TiPdCuGa in #216 was studied in HSE06, where its computed VBM–CBM gap equals 0.00 eV.
Ca2OTe in #129 was studied in rMGGAC, where its computed VBM–CBM gap equals 2.65 eV.